Simulation summary

[HSE06-D3(BJ) on r2SCAN+rVV10 geometries] a bilayer of HfSSe (S-Hf-Se from the bottom) on GaSe in AbbA CbA stacking, sites lettered from the bottom, anions in capitals, strained to a common lattice (remark: not checked against measurements): electrostatic potential of the top vacuum region relative to the bottom one = -41.0 mV
[optB86b-vdW] HfSSe stacked AbC AcB on a SnS2 layer, its S side down and Se side up (S-Hf-Se), stacking sequence read from the bottom up, capital letters denote anions, lattice-matched by strain (remark: not checked against measurements): electrostatic potential of the top vacuum region relative to the bottom one = 53.6 mV, interlayer shear phonon frequency with the layers treated as rigid = 13.6 1/cm, rigid-layer breathing mode frequency = 30.6 1/cm
[HSE06-D3(BJ) on r2SCAN+rVV10 geometries] antiparallel bilayer of MgBr2 on GaSe midway between AbbA BaC and AbbA CbA stacking, stacking sequence read from the bottom up, capital letters denote anions, lattice-matched by strain (remark: not checked against measurements): electrostatic potential of the top vacuum region relative to the bottom one = 78.4 mV
[rev-vdW-DF2] bilayer of GaSe-type Ga2SSe (Se-Ga-Ga-S from the bottom) on PtSe2 midway between AbC AbbA and AbC BccB stacking, stacking sequence read from the bottom up, capital letters denote anions, lattice-matched by strain (remark: not checked against measurements): electrostatic potential of the top vacuum region relative to the bottom one = -103.6 mV